Calculated properties

[r2SCAN] Fe7Pd6 (space group Pbam): maximum local magnetic moment = 3.08 μB, volume magnetization μ_0M = 1.48 T, unsigned degree of spin polarisation at E_F = 48 %, min(E_non-FM) − E_FM = 69 meV per magnetic atom
[r2SCAN] Sr2V3O9 (space group Cc): maximum local magnetic moment = 0.68 μB, volume magnetization μ_0M = 0.00 T, min(E_non-FM) − E_FM = -6 meV per magnetic atom
[r2SCAN] V3S4 (space group C2/m): maximum local magnetic moment = 1.84 μB, volume magnetization μ_0M = 0.00 T, min(E_non-FM) − E_FM = -107 meV per magnetic atom
[r2SCAN] AgCrF4 (space group P2_1/c): maximum local magnetic moment = 2.36 μB, volume magnetization μ_0M = 0.00 T, min(E_non-FM) − E_FM = -1 meV per magnetic atom